Simulation summary

With PBEsol, we obtain for PdCuAsO (P4/nmm) a density of states within about 0.2 eV of the Fermi energy of 0.521 states/eV per atom.